DFT (PBEsol) gives Pb2GaSbO6 (space group No. 123) an average electron effective mass of 0.22 m0.
DFT (PBEsol) predicts that Rb2NaSbCl6 (space group No. 225) has an average electron effective mass of 0.54 m0.
DFT-LDA predicts that α-Ge3N4 (biaxially strained by +4.5% in the (0001) plane) has an average electron effective mass of 0.22 m0.
DFT (PBE) gives Ga2AlN3 (space group No. 9) (biaxially strained by -2% in the (001) plane) an average electron effective mass of 0.22 m0.
r2SCAN meta-GGA gives Al5PAsSb3 (space group No. 160) an average electron effective mass of 0.17 m0.
r2SCAN meta-GGA predicts that Na4SnO3 (space group Cc) (-1.6% biaxial strain in the (100) plane) has an average electron effective mass of 1.40 m0.
DFT (PBEsol) predicts that Lu2ScAlO6 (space group R-3) has an average electron effective mass of 0.53 m0.
DFT (PBE) predicts that SrPbZr2O6 (space group No. 25) (remark: doubtful) has an average electron effective mass of 1.25 m0.
r2SCAN meta-GGA predicts that LuYSc2O6 (space group No. 155) has an average electron effective mass of 0.59 m0.
DFT (PBE) gives B-Nb2O5 (space group C2/c) (-0.8% uniaxial strain along [010]) an average electron effective mass of 1.17 m0. When Nb2O5 (α) is measured, the electron mass is 4 m_e (oxygen-deficient, n-type, Seebeck effect).
DFT (PBEsol) gives Sr2PbZrO6 (space group No. 123) an average electron effective mass of 0.23 m0.
DFT-LDA gives BaSrTi2O6 (space group No. 107) ([001], [100] shear strain component = +1.5%) an average electron effective mass of 0.55 m0.
r2SCAN meta-GGA predicts that Sc2GeSnO7 (space group No. 8) has an average electron effective mass of 0.52 m0.
BLYP gives Ca2SnO4 (space group No. 55) an average electron effective mass of 0.38 m0.
DFT (PBE) gives Rb2HfF6 (space group No. 164) an average electron effective mass of 0.54 m0.
revTPSS predicts that YScLa2O6 (space group No. 14) has an average electron effective mass of 1.49 m0.
r2SCAN meta-GGA gives a sheet of SnS (-0.75% biaxial strain in its plane) (remark: doubtful: it relaxed to a cell whose proportions differ from the given one's by over 8%) an average electron effective mass of 0.25 m0.
r2SCAN meta-GGA predicts that Pb3SeO6 (space group No. 63) (lattice parameters set to Pb3SO6 values) has an average electron effective mass of 0.49 m0.
DFT (PBE) gives Cd3Zn3SSe5 (space group No. 156) an average electron effective mass of 0.08 m0.
BLYP predicts that 15R-ZnS (space group R3m) (+1.12% shear strain between [1-100] and [0001]) has an average electron effective mass of 0.16 m0. As measured, unstrained ZnS (hexagonal (C6v)) has an electron mass of 0.28 m_e (single crystal).
DFT (PBE) predicts that KLiTa2O6 (space group R3) (+2.4% biaxial strain in the (0001) plane) has an average electron effective mass of 0.73 m0.
DFT (PBE) predicts that ordered Mg0.875Zn0.125O (space group No. 10) has an average electron effective mass of 0.34 m0.
GLLB-SC gives Sc2YInO6 (space group No. 146) (+1.5% (0001) biaxial strain, out-of-plane dimension fixed) an average electron effective mass of 0.55 m0.
PBE+D3(BJ) predicts that Ga6Al2TeSe7 (space group No. 156) (+1% (10-10) biaxial strain, out-of-plane dimension fixed) (remark: doubtful) has an average electron effective mass of 0.13 m0.
GLLB-SC predicts that MgZn2O3 (space group No. 156) (biaxially strained by +2.4% in the (0001) plane) has an average electron effective mass of 0.33 m0.
DFT (PBEsol) predicts that AgSeVO5 (space group No. 57) (remark: doubtful) has an average electron effective mass of 0.87 m0.
WC predicts that hexagonal La2O3 (space group P-3m1) (-1% biaxial strain in the (0001) plane) (remark: doubtful) has an average electron effective mass of 1.33 m0.
PBE+D4 gives cubic perovskite LaAlO3 (biaxially strained by -2% in the (111) plane) an average electron effective mass of 0.54 m0.
r2SCAN meta-GGA gives ordered NiCl1.5Br0.5 (space group No. 12) (biaxially strained by +3% in the (001) plane) (remark: doubtful) an average electron effective mass of 1.53 m0.
r2SCAN meta-GGA predicts that InGaAl2P4 (space group No. 6) (+1.5% strain applied along the [010] axis) has an average electron effective mass of 0.30 m0.
DFT (PBEsol) predicts that Mg6ZnO7 (space group No. 166) has an average electron effective mass of 0.42 m0.
DFT-LDA predicts that HfGeO4 (space group No. 7) has an average electron effective mass of 0.59 m0.